Computed values

GaRh2V (I4/mmm), (100) surface, 3.9 Å film; HISS; density of states N(E) averaged over approximately EF ± 0.2 eV: 0.170 states/eV per atom; spin polarization near the Fermi level: -40.02 %; largest on-site spin moment: 2.178 μ_B
AgIrLa2 (R-3m), (11-20) surface, 12.6 Å film; optB88-vdW; density of states N(E) averaged over approximately EF ± 0.2 eV: 0.572 states/eV per atom
MoTaZr2C4 (R3m); r2SCAN+SOC; density of states N(E) averaged over approximately EF ± 0.2 eV: 0.317 states/eV per atom
NiIr8 (I4/mmm), (100) surface, 8.1 Å film; N12; density of states N(E) averaged over approximately EF ± 0.2 eV: 1.338 states/eV per atom
Zn2AuLa3, slab model of the (110) surface, about 8 Å thick, with Ag for the outermost Au; HSE12s+SOC; density of states N(E) averaged over approximately EF ± 0.2 eV: 0.923 states/eV per atom
ZnCaGe (P-6m2), (11-20) surface, 6.3 Å film; vdW-DF3-opt2; density of states N(E) averaged over approximately EF ± 0.2 eV: 0.578 states/eV per atom
GaRh3 (Pm-3m); DFT (LDA); density of states N(E) averaged over approximately EF ± 0.2 eV: 1.102 states/eV per atom; avg. Fermi velocity vF: 3.033 10⁵ m/s; isotropic shear modulus μ (Hill approximation): 64.62 GPa; Young's modulus E in the Hill approximation: 179.2 GPa; c11: 296.8 GPa; c12: 247.7 GPa
PdRh4Ta5 (P4/mmm); hybrid DFT (HSE06); density of states N(E) averaged over approximately EF ± 0.2 eV: 0.622 states/eV per atom
ZrAuAl2 (Cmcm); r2SCAN+SOC; density of states N(E) averaged over approximately EF ± 0.2 eV: 0.556 states/eV per atom
Sn2GaLa6 (P-62m); HSEsol; density of states N(E) averaged over approximately EF ± 0.2 eV: 0.837 states/eV per atom
CoPtCu2 (I4/mmm), (100) surface, 3.6 Å film; MS-B86bl; density of states N(E) averaged over approximately EF ± 0.2 eV: 0.697 states/eV per atom; spin polarization near the Fermi level: -51.74 %; largest on-site spin moment: 2.133 μ_B
Fe2Ge, slab model of the (110) surface, about 11 Å thick, with Co for the outermost Fe; hybrid DFT (HSE06); density of states N(E) averaged over approximately EF ± 0.2 eV: 0.295 states/eV per atom; spin polarization near the Fermi level: -12.48 %; largest on-site spin moment: 2.980 μ_B
TaMn2Ge (Fm-3m), (110) surface, 8.3 Å film; DFT (PBEsol); density of states N(E) averaged over approximately EF ± 0.2 eV: 0.706 states/eV per atom; spin polarization near the Fermi level: -26.98 %; largest on-site spin moment: 1.962 μ_B
GdFeO3-type TiLaO3, (100) surface, 11.2 Å film; hybrid DFT (HSE06); density of states N(E) averaged over approximately EF ± 0.2 eV: 0.283 states/eV per atom
Mo3Nb2Ta (Amm2), (010) surface, 9.6 Å film; WC; density of states N(E) averaged over approximately EF ± 0.2 eV: 1.057 states/eV per atom
Bi2Y3S (P-3m1), (10-10) surface, 14.6 Å film; vdW-DF2 (remark: doubtful); density of states N(E) averaged over approximately EF ± 0.2 eV: 0.469 states/eV per atom
Sc4Ru3Si, (110) film, about 9 Å thick (on the ordered crystal's own axes); TM; density of states N(E) averaged over approximately EF ± 0.2 eV: 0.788 states/eV per atom
ReMoTiS6 (Cm), isolated sheet, 1 layer; r2SCAN+D3(BJ); density of states N(E) averaged over approximately EF ± 0.2 eV: 0.180 states/eV per atom
Al4CuAg2 (Imm2), (010) surface, 5.8 Å film; DFT (PBEsol) (remark: doubtful: the cell's symmetry or starting geometry may have kept it from a lower structure); density of states N(E) averaged over approximately EF ± 0.2 eV: 0.440 states/eV per atom
Rh5FeMg4 (P4/mmm), (101) surface, 6.0 Å film; hybrid DFT (HSE06); density of states N(E) averaged over approximately EF ± 0.2 eV: 0.275 states/eV per atom; spin polarization near the Fermi level: -17.11 %; largest on-site spin moment: 3.709 μ_B
Ni2Mo (I4/mmm); vdW-DF3-opt1; density of states N(E) averaged over approximately EF ± 0.2 eV: 0.997 states/eV per atom; avg. Fermi velocity vF: 3.305 10⁵ m/s
Nb2W (I4/mmm), (001) surface, 4.9 Å film; DFT (PBEsol) (remark: doubtful); density of states N(E) averaged over approximately EF ± 0.2 eV: 1.125 states/eV per atom
rock-salt InSe, (001) surface, 8.7 Å film; DFT (PBEsol); density of states N(E) averaged over approximately EF ± 0.2 eV: 0.391 states/eV per atom
V3Cr2Ru (P4/mmm); hybrid DFT (HSE06); density of states N(E) averaged over approximately EF ± 0.2 eV: 0.550 states/eV per atom